## a free-standing (0001) film of 3 cation layers cut from wurtzite (P63mc) ZnO, 2×2 cell, with 1 × (O²⁻ added on the positive face and O²⁻ taken off on the negative face) per 36 Å² cell
r2SCAN+rVV10 results
remark: not checked against measurements
cation interlayer relaxation Δd_1,2 vs. bulk (counted from the P+ surface): 0.0 %
cation interlayer relaxation Δd_2,3 vs. bulk (counted from the P+ surface): -0.2 %

## free-standing (100) slab of monoclinic (P21/c) ZrO2 with 12 cation layers, bare
r2SCAN+rVV10 results
remark: this method missed its lab check
relative change in interlayer spacing from the bulk value for cation layers 1 and 2 (layer 1 at the surface, mean of the two faces): -2.2 %
relative change in interlayer spacing from the bulk value for cation layers 2 and 3 (layer 1 at the surface, mean of the two faces): 0.2 %
relative change in interlayer spacing from the bulk value for cation layers 3 and 4 (layer 1 at the surface, mean of the two faces): -0.1 %
relative change in interlayer spacing from the bulk value for cation layers 4 and 5 (layer 1 at the surface, mean of the two faces): 0.1 %
relative change in interlayer spacing from the bulk value for cation layers 5 and 6 (layer 1 at the surface, mean of the two faces): -0.1 %
relative change in interlayer spacing from the bulk value for cation layers 6 and 7 (layer 1 at the surface, mean of the two faces): 0.0 %

## a free-standing (111) film of 5 cation layers cut from polar orthorhombic (Pca21) HfO2, polar axis c, 1×2 cell, with 3 × (F⁻ added on the positive face and O replaced by F on the negative face) per 90 Å² cell
r2SCAN+rVV10 results
remark: not checked against measurements
cation interlayer relaxation Δd_1,2 vs. bulk (counted from the P+ surface): -1.1 %
cation interlayer relaxation Δd_2,3 vs. bulk (counted from the P+ surface): -1.1 %
cation interlayer relaxation Δd_3,4 vs. bulk (counted from the P+ surface): -0.3 %
cation interlayer relaxation Δd_4,5 vs. bulk (counted from the P+ surface): -0.3 %

## a free-standing (0001) film of 6 cation layers cut from α (corundum, R-3c) Al2O3, indexed on a 4.8 × 4.8 × 13.0 Å cell, bare
r2SCAN+rVV10 results
remark: this method missed its lab check
relative change in interlayer spacing from the bulk value for cation layers 1 and 2 (layer 1 at the surface, mean of the two faces): -20.5 %
relative change in interlayer spacing from the bulk value for cation layers 2 and 3 (layer 1 at the surface, mean of the two faces): 3.0 %
relative change in interlayer spacing from the bulk value for cation layers 3 and 4 (layer 1 at the surface, mean of the two faces): 1.3 %

## free-standing (111) slab of monoclinic (P21/c) Hf0.5Zr0.5O2 with 10 cation layers, Hf and Zr in alternate planes, bare
r2SCAN+rVV10 results
remark: this method missed its lab check
percent change in the distance between cation planes 1 and 2 with respect to the bulk (counting from the side with the higher vacuum level): -0.2 %
percent change in the distance between cation planes 2 and 3 with respect to the bulk (counting from the side with the higher vacuum level): 0.2 %
percent change in the distance between cation planes 3 and 4 with respect to the bulk (counting from the side with the higher vacuum level): 0.1 %
percent change in the distance between cation planes 4 and 5 with respect to the bulk (counting from the side with the higher vacuum level): 0.0 %
percent change in the distance between cation planes 5 and 6 with respect to the bulk (counting from the side with the higher vacuum level): 0.0 %
percent change in the distance between cation planes 6 and 7 with respect to the bulk (counting from the side with the higher vacuum level): 0.1 %

## isolated GaN(10-10) slab of 6 cation planes built from the P6_3mc wurtzite phase, 2×1 cell, with 5 H2O taken up on each face per 33 Å² cell
r2SCAN+rVV10 results
remark: not checked against measurements
relative change in interlayer spacing from the bulk value for cation layers 1 and 2 (layer 1 at the surface, mean of the two faces): 0.2 %
relative change in interlayer spacing from the bulk value for cation layers 2 and 3 (layer 1 at the surface, mean of the two faces): -0.1 %
relative change in interlayer spacing from the bulk value for cation layers 3 and 4 (layer 1 at the surface, mean of the two faces): -0.1 %

## isolated AlN(110) slab of 7 cation planes built from the B1 (Fm-3m) phase, bare
r2SCAN+rVV10 results
remark: this method missed its lab check
relative change in interlayer spacing from the bulk value for cation layers 1 and 2 (layer 1 at the surface, mean of the two faces): -15.2 %
relative change in interlayer spacing from the bulk value for cation layers 2 and 3 (layer 1 at the surface, mean of the two faces): 8.1 %
relative change in interlayer spacing from the bulk value for cation layers 3 and 4 (layer 1 at the surface, mean of the two faces): -1.9 %

## isolated MgO(100) slab of 6 cation planes built from the B1 (Fm-3m) phase, bare
r2SCAN+rVV10 results
remark: this method missed its lab check
relative change in interlayer spacing from the bulk value for cation layers 1 and 2 (layer 1 at the surface, mean of the two faces): -1.1 %
relative change in interlayer spacing from the bulk value for cation layers 2 and 3 (layer 1 at the surface, mean of the two faces): 0.2 %
relative change in interlayer spacing from the bulk value for cation layers 3 and 4 (layer 1 at the surface, mean of the two faces): -0.1 %

## a free-standing (101) film of 6 cation layers cut from rutile (P42/mnm) TiO2, 2×1 cell, with 5 HF taken up on each face per 50 Å² cell
r2SCAN+rVV10 results
remark: not checked against measurements
relative change in interlayer spacing from the bulk value for cation layers 1 and 2 (layer 1 at the surface, mean of the two faces): 1.3 %
relative change in interlayer spacing from the bulk value for cation layers 2 and 3 (layer 1 at the surface, mean of the two faces): -0.8 %
relative change in interlayer spacing from the bulk value for cation layers 3 and 4 (layer 1 at the surface, mean of the two faces): 0.8 %

## a free-standing (110) film of 8 cation layers cut from cubic (fluorite, Fm-3m) CeO2, with 1 × (O replaced by 2 F) on each face per 42 Å² cell
r2SCAN+rVV10 results
remark: not checked against measurements
relative change in interlayer spacing from the bulk value for cation layers 1 and 2 (layer 1 at the surface, mean of the two faces): -6.2 %
relative change in interlayer spacing from the bulk value for cation layers 2 and 3 (layer 1 at the surface, mean of the two faces): 3.0 %
relative change in interlayer spacing from the bulk value for cation layers 3 and 4 (layer 1 at the surface, mean of the two faces): -1.3 %
relative change in interlayer spacing from the bulk value for cation layers 4 and 5 (layer 1 at the surface, mean of the two faces): 1.0 %

## 4-cation-layer free-standing (001) slab of α-PbO2-structured GeO2 (Pbcn), indexed on a 4.3 × 5.3 × 4.8 Å cell, bare
r2SCAN+rVV10 results
remark: this method missed its lab check; it may have no barrier to the lower form; only metastable
relative change in interlayer spacing from the bulk value for cation layers 1 and 2 (layer 1 at the surface, mean of the two faces): -3.0 %
relative change in interlayer spacing from the bulk value for cation layers 2 and 3 (layer 1 at the surface, mean of the two faces): 1.9 %

## 4-cation-layer free-standing (110) slab of α-PbO2-structured SnO2 (Pbcn), indexed on a 4.7 × 5.7 × 5.2 Å cell, bare
r2SCAN+rVV10 results
remark: this method missed its lab check
relative change in interlayer spacing from the bulk value for cation layers 1 and 2 (layer 1 at the surface, mean of the two faces): -0.6 %
relative change in interlayer spacing from the bulk value for cation layers 2 and 3 (layer 1 at the surface, mean of the two faces): -0.6 %